DFT results

## (111) AuCO<sub>3</sub> surface (Cmcm)
r²SCAN results
remark: perhaps lowered by a distortion
surface energy: 0.16 J m-2

## AgTcO<sub>3</sub> (silver technetium oxide) (R-3c), (11-23) face
r²SCAN results
remark: perhaps lowered by a distortion
surface energy: 0.79 J m-2

## Li<sub>3</sub>NbSe<sub>4</sub> (lithium niobium selenide) (Pna2<sub>1</sub>), (301) face
r2SCAN+rVV10 results
remark: may be polar
surface energy: 0.37 J m-2

## BaCaH<sub>4</sub> (barium calcium hydride) (Pnma), (112) face
r²SCAN results
surface energy: 0.33 J m-2

## Mg2RuCl6(001) surface (#12)
r2SCAN+rVV10 results
surface energy: 0.11 J m-2

## CuBe<sub>11</sub>Se<sub>12</sub> (copper beryllium selenide) (Fdd2), (100) face
r²SCAN results
surface energy: 0.06 J m-2

## (001) NaCd<sub>2</sub>ScHf<sub>2</sub>S<sub>8</sub> surface (P222<sub>1</sub>)
r2SCAN+rVV10 results
surface energy: 0.68 J m-2

## NiCu<sub>3</sub>Ga intermetallic (Cm), (20-1) face, without spin polarization
r²SCAN results
surface energy: 1.71 J m-2

## disodium dimolybdate (Na<sub>2</sub>Mo<sub>2</sub>O<sub>7</sub>) (C2/m), (132) face
GGA-PBEsol results
surface energy: 0.29 J m-2

## ZnWN<sub>2</sub> (zinc tungsten nitride) (R3m), (10-17) face
r²SCAN results
surface energy: 2.09 J m-2

## (010) CaP<sub>2</sub>O<sub>6</sub>N<sub>2</sub>H<sub>6</sub> surface (P2<sub>1</sub>/c)
r2SCAN+rVV10 results
surface energy: 0.81 J m-2

## TaFeSn intermetallic (F-43m), (100) face
r²SCAN results
surface energy: 2.00 J m-2

## (10-17) MnZr(BO<sub>3</sub>)<sub>2</sub> surface (R-3)
r2SCAN+U results
surface energy: 1.07 J m-2

## Zr6O11 (Pmm2), (103) surface
r²SCAN results
remark: may be polar
surface energy: 1.20 J m-2

## ScGa3Al2 (P-3m1), (0001) surface
r²SCAN results
surface energy: 0.78 J m-2

## NiMnAl<sub>2</sub>O<sub>6</sub> (nickel manganese aluminum oxide) (R3), (01-12) face
r2SCAN+U results
remark: may be polar
surface energy: 1.78 J m-2

## TiPdAg<sub>2</sub> intermetallic (P2/m), (001) face
r²SCAN results
surface energy: 0.86 J m-2

## Ti<sub>2</sub>GaAl intermetallic (P4/mmm), (221) face
r²SCAN results
surface energy: 2.00 J m-2

## Cu<sub>3</sub>Al intermetallic (I4/mmm), (001) face
r²SCAN results
surface energy: 1.78 J m-2

## ZrMo<sub>3</sub>O<sub>8</sub> (zirconium molybdenum oxide) (P3m1), (11-20) face
r²SCAN results
surface energy: 1.52 J m-2

## La<sub>5</sub>NiBi<sub>3</sub> intermetallic (P-62m), (10-11) face
r²SCAN results
surface energy: 0.79 J m-2

## NaTi2N3 (P-3m1), (0001) surface
r²SCAN results
remark: may be polar
surface energy: 2.35 J m-2

## (20-1) Li<sub>8</sub>Ca<sub>5</sub>MgSi<sub>4</sub>N<sub>12</sub> surface (P2/m)
r²SCAN results
surface energy: 0.81 J m-2

## Li<sub>6</sub>TlSn<sub>8</sub>Br<sub>24</sub> (lithium thallium tin bromide) (P-1), (011) face
r²SCAN results
remark: perhaps lowered by a distortion
surface energy: 0.13 J m-2

## VO2F (Pcca), (012) surface
r2SCAN+rVV10 results
surface energy: 0.25 J m-2

## TaNi<sub>2</sub>Ir intermetallic (Cmcm), (110) face, without spin polarization
r²SCAN results
surface energy: 2.58 J m-2

## La4Re6O19 (I23), (111) surface
r2SCAN+rVV10 results
surface energy: 1.66 J m-2

## Ba<sub>2</sub>SrIn<sub>2</sub>O<sub>6</sub> (barium strontium indium oxide) (C2/m), (010) face
r²SCAN results
surface energy: 0.77 J m-2

## Li4CuGa2AsS8 (P-42m), (001) surface
r2SCAN+rVV10 results
surface energy: 0.66 J m-2

## (211) Ba<sub>8</sub>Hf<sub>3</sub>Sb<sub>4</sub>O<sub>24</sub> surface (Pm-3m)
r²SCAN results
surface energy: 1.70 J m-2

## CoGaB (cobalt gallium boride) (Cmcm), (010) face, without spin polarization
r²SCAN results
surface energy: 0.47 J m-2

## NbW<sub>2</sub>B (niobium tungsten boride) (Cmcm), (150) face
r²SCAN results
surface energy: 3.69 J m-2